DFT results

the Σ3 (11 11 -1)/(115)[1-10] asymmetric tilt grain boundary in fcc Cu
functional: PBEsol + Landauer transport
remark: the same calculation in r2SCAN missed its lab check
specific resistance: 0.104 fΩ m²
mean electron reflection probability (incident from the (11 11 -1) grain): 12.3 %
mean electron reflection probability (incident from the (115) grain): 9.11 %
Landauer conductance per area: 1.029 ×10¹⁵ S/m²

Σ55 (756)[11-2] symmetric tilt grain boundary in bcc Nb
functional: PBEsol + Landauer transport
remark: the same calculation in r2SCAN missed its lab check
specific resistance: 0.484 fΩ m²
mean electron reflection probability: 47.8 %
Landauer conductance per area: 0.9880 ×10¹⁵ S/m²

Σ33 (714)[11-2] symmetric tilt grain boundary in CsCl-type RhAl
functional: LAK + Landauer transport
remark: the same calculation in r2SCAN missed its lab check on pure metals' clean boundaries
specific resistance: 4.10 fΩ m²
mean electron reflection probability: 63.0 %
Landauer conductance per area: 0.1537 ×10¹⁵ S/m²

fcc-Ir(111)/F/fcc-Ir(111) with an interfacial F areal density of 6.9 nm⁻², stacking from bottom to top, close-packed rows parallel, leads aligned
functional: LAK + Landauer transport
remark: the same calculation in r2SCAN missed its lab check on sharp joins of pure metals; an idealized interface; a lower structure may exist
specific resistance: 0.858 fΩ m²
mean electron reflection probability: 61.5 %
Landauer conductance per area: 0.7168 ×10¹⁵ S/m²